{"compound": "W2GeSiO8", "space_group": "Pmmm", "system": "+4.5% shear, axes [001] and [100]", "method": "PBE", "avg. NN distance r_NN [Å]": 1.891, "shortest O–X distance (X in the first shell) [Å]": 1.830, "maximum first-shell bond length around oxygen [Å]": 2.029}
{"compound": "Sn2GaHgO6", "space_group": "R3", "system": "+3% (0001) biaxial strain, out-of-plane dimension fixed", "method": "PBEsol", "avg. NN distance r_NN [Å]": 2.117, "shortest O–X distance (X in the first shell) [Å]": 2.027, "maximum first-shell bond length around oxygen [Å]": 2.293}
{"compound": "Pt6MgCaO8", "space_group": "Pm-3", "system": "+3% (110) biaxial strain, out-of-plane dimension fixed", "method": "PBE", "avg. NN distance r_NN [Å]": 2.141, "shortest Ca–X distance (X in the first shell) [Å]": 2.585, "maximum first-shell bond length around calcium [Å]": 2.766}
{"compound": "Co2NiAs2Cl2", "space_group": "Cm", "system": "+1.5% shear, axes [010] and [001]", "method": "PBEsol", "avg. NN distance r_NN [Å]": 2.208, "shortest As–X distance (X in the first shell) [Å]": 2.166, "maximum first-shell bond length around arsenic [Å]": 2.455}
{"compound": "VFeBr6", "system": "sheet, -0.8% biaxial strain in its plane", "method": "PBEsol", "remark": "not the ground state", "avg. NN distance r_NN [Å]": 2.411, "vertical distance between the top and bottom atoms [Å]": 2.775, "shortest Br–X distance (X in the first shell) [Å]": 2.400, "maximum first-shell bond length around bromine [Å]": 2.485}
{"compound": "hexagonal diamond Sn", "space_group": "P63/mmc", "method": "PBEsol", "avg. NN distance r_NN [Å]": 2.825, "a [Å]": 4.610, "c-axis lattice parameter [Å]": 7.571, "average distance from the Sn site to its 4 nearest neighbors [Å]": 2.828}
{"compound": "AsSbSe2Te", "system": "ultrathin sheet", "method": "PBEsol", "avg. NN distance r_NN [Å]": 2.760, "vertical distance between the top and bottom atoms [Å]": 6.914, "a [Å]": 3.950, "average distance from the As site to its 6 nearest neighbors [Å]": 2.796}
{"compound": "FeZnAsCl", "space_group": "Cm", "system": "+2.4% biaxial strain in the (001) plane, other dimensions held", "method": "PBE+D3(BJ)", "avg. NN distance r_NN [Å]": 2.405, "shortest Cl–X distance (X in the first shell) [Å]": 2.462, "maximum first-shell bond length around chlorine [Å]": 2.873}
{"compound": "ZrSn3S8", "space_group": "Pm", "system": "on the lattice of TiSn3S8", "method": "rev-vdW-DF2", "avg. NN distance r_NN [Å]": 2.563, "average distance from the Zr site to its 6 nearest neighbors [Å]": 2.570}
{"compound": "WTe2", "system": "ultrathin sheet, uniaxial strain of +1.6% in the sheet plane, transverse to the shortest primitive vector, no Poisson relaxation", "method": "PBEsol", "avg. NN distance r_NN [Å]": 2.710, "vertical distance between the top and bottom atoms [Å]": 3.599, "shortest W–X distance (X in the first shell) [Å]": 2.710, "maximum first-shell bond length around tungsten [Å]": 2.719}
{"compound": "Ge3Br2I4", "space_group": "P-3m1", "system": "+2% (0001) biaxial strain, out-of-plane dimension fixed", "method": "rev-vdW-DF2", "avg. NN distance r_NN [Å]": 2.978, "shortest Ge–X distance (X in the first shell) [Å]": 2.885, "maximum first-shell bond length around germanium [Å]": 3.026}
{"compound": "TiTaGe4", "space_group": "F222", "system": "+1% biaxial strain in the (100) plane, other dimensions held", "method": "PBE", "avg. NN distance r_NN [Å]": 2.669, "shortest Ta–X distance (X in the first shell) [Å]": 2.690, "maximum first-shell bond length around tantalum [Å]": 2.938}
{"compound": "SbNbP2I2", "space_group": "P-6m2", "system": "same cell size and shape as SbNbP2Br2", "method": "PBE+D3(BJ)", "avg. NN distance r_NN [Å]": 2.747, "average distance from the I site to its 3 nearest neighbors [Å]": 2.788}
{"compound": "GaSc2YN4", "space_group": "R3m", "system": "same cell size and shape as YSc2InN4", "method": "PBE", "avg. NN distance r_NN [Å]": 2.304, "average distance from the Ga site to its 6 nearest neighbors [Å]": 2.274}
{"compound": "SnSi9", "space_group": "R3m", "system": "same cell size and shape as GeSi9", "method": "PBE", "avg. NN distance r_NN [Å]": 2.345, "average distance from the Sn site to its 4 nearest neighbors [Å]": 2.502}
{"compound": "Al4HfZrC5", "space_group": "R3m", "system": "-3% biaxial strain in the (11-20) plane, other dimensions held", "method": "PBE", "avg. NN distance r_NN [Å]": 2.039, "shortest C–X distance (X in the first shell) [Å]": 1.897, "maximum first-shell bond length around carbon [Å]": 2.355}
{"compound": "Hf2SSe2Te", "system": "ultrathin sheet, biaxially strained in plane by -0.8%", "method": "PBEsol", "avg. NN distance r_NN [Å]": 2.614, "vertical distance between the top and bottom atoms [Å]": 3.491, "shortest Hf–X distance (X in the first shell) [Å]": 2.510, "maximum first-shell bond length around hafnium [Å]": 2.876}
{"compound": "La3AlC", "space_group": "Pm-3m", "system": "+1.2% shear strain between [110] and [001]", "method": "PBEsol", "avg. NN distance r_NN [Å]": 2.777, "shortest C–X distance (X in the first shell) [Å]": 2.567, "maximum first-shell bond length around carbon [Å]": 2.567}
{"compound": "Al2AsSb", "space_group": "P3m1", "system": "-3% (0001) biaxial strain, out-of-plane dimension fixed", "method": "PBEsol", "avg. NN distance r_NN [Å]": 2.477, "shortest Sb–X distance (X in the first shell) [Å]": 2.566, "maximum first-shell bond length around antimony [Å]": 2.630}
{"compound": "GeSi7", "space_group": "R3m", "system": "-4.5% biaxial strain in the (0001) plane, other dimensions held", "method": "LDA", "avg. NN distance r_NN [Å]": 2.277, "shortest Ge–X distance (X in the first shell) [Å]": 2.291, "maximum first-shell bond length around germanium [Å]": 2.332}
{"compound": "WC-type TaAs", "system": "+3% (0001) biaxial strain, out-of-plane dimension fixed", "method": "PBE", "avg. NN distance r_NN [Å]": 2.677, "shortest Ta–X distance (X in the first shell) [Å]": 2.677, "maximum first-shell bond length around tantalum [Å]": 2.677}
{"compound": "Pt2Ir2GeSi3", "space_group": "Pm", "system": "uniaxially strained by +3% along [100], zero transverse strain", "method": "r²SCAN", "avg. NN distance r_NN [Å]": 2.421, "shortest Ir–X distance (X in the first shell) [Å]": 2.394, "maximum first-shell bond length around iridium [Å]": 3.090}
{"compound": "Re2Se3S", "system": "ultrathin sheet, biaxially strained in plane by +0.75%", "method": "PBEsol", "avg. NN distance r_NN [Å]": 2.425, "vertical distance between the top and bottom atoms [Å]": 3.586, "shortest Se–X distance (X in the first shell) [Å]": 2.428, "maximum first-shell bond length around selenium [Å]": 2.627}
{"compound": "PbPS3", "system": "ultrathin sheet, biaxially strained in plane by +4%", "method": "PBE", "avg. NN distance r_NN [Å]": 2.257, "vertical distance between the top and bottom atoms [Å]": 3.420, "shortest S–X distance (X in the first shell) [Å]": 2.058, "maximum first-shell bond length around sulfur [Å]": 2.058}